With r2SCAN+rVV10, we obtain for a neutral Cu interstitial in GaAl2P2As in Cm (36-atom cell, from the pure elements) (remark: doubtful: it includes the strain energy of another functional's geometry) an E_form of 2.16 eV.

Calculations on Lu₃ScC₃ in Cc with HSE06 yield an average distance d_avg from Sc to the 3 nearest atoms of 2.262 Å and an average distance d_avg from Lu to the 3 nearest atoms of 2.359 Å.

With LDA, we obtain for Si substituting for C (next to 1 Hf and 5 Ti) in Hf₂Ti₃C₄ in C2/m (site fraction 1/12) (remark: doubtful: it includes the strain energy of another functional's geometry) an energy of substitution of 2.73 eV.

Calculations on a (1 0 0)-oriented surface of avogadrite (KBF₄) in Pnma (d_slab = 4.3 Å) with HSE06 yield a surface energy γ of 0.13 J/m^2.

Calculations on Ag₅Sn in C2/m with HSE06 yield a calculated VBM–CBM gap of 0.00 eV.

Calculations on Fe₂CoPt₇Ni₄ in P4mm with LDA (remark: doubtful: it includes the strain energy of another functional's geometry) yield a heat of formation of -0.09 eV per atom.

With r2SCAN+rVV10, we obtain for a neutral Al vacancy defect (site 1 of 3) in In₄GaAl₃P₈ in Pm (simulation box of 32 atoms) (remark: doubtful: the moment doesn't fit the electron count, so bands are partly filled on this k-mesh) a calculated maximum bandgap in the neighbourhood of the Fermi energy of 0.710 eV and a calculated ε(lowest unoccupied) − ε(highest occupied) of 0.000 eV.

With LDA, we obtain for LaAlPbGe in P3m1 an electronic DOS in a window of about ±0.4 eV centered on the Fermi energy of 0.418 states/eV per atom and a LaAlGe₂–LaAlPb₂ mixing energy (P-3m1 endmembers as reference) of 51.13 meV per atom.

Calculations on Be₆Cd₂Zn₄Te₁₁Br in P3m1 (two solute atoms far from each other) with HSE06 yield a calculated ε(lowest unoccupied) − ε(highest occupied) of 1.430 eV.

Calculations on Bi substituting for Se (site 2 of 5) in Pt₅SSe₅Te₄ in P3m1 (site fraction 1/15) with r2SCAN+D3(BJ) yield a lattice parameter a of 3.864 Å, a lattice parameter c of 25.83 Å, a mean distance between the dopant and its 3 nearest neighbours of 2.734 Å and a relative change in mean atomic volume of 0.756 %.

With vdW-DF2, we obtain for the (101) surface of tetragonal YNbO4 in I41/a (4.7 Å film) an ionisation energy of 6.17 eV.

With v2-sregTM, we obtain for a neutral C vacancy defect (next to 6 V) in TiVInC in P-3m1 (simulation box of 32 atoms) an electronic DOS in a window of about ±0.4 eV centered on the Fermi energy of 0.507 states/eV per atom.